DFT results

cleavage of the GeBr2–Br bond in gas-phase GeBr3 | B2GP-PLYP-D3(BJ)//ωB97X-D3(BJ) (remark: not checked against measurements) | BDE at 0 K: 1.50 eV
β-Si3N4, iron interstitial (Fe(i)), charge -2, spin 1, about Cs symmetry, nucleus: Si with 4 N at 1.71 to 1.79 Å and 1 Fe at 2.35 Å, 2.35 Å from the atom with the most spin | hybrid DFT (HSE06) (remark: the isotropic part lacks core polarization) | isotropic hyperfine interaction with the ²⁹Si nucleus: 5.21 MHz | ²⁹Si dipolar hyperfine coupling T (A∥ = a_iso + 2T): -0.41 MHz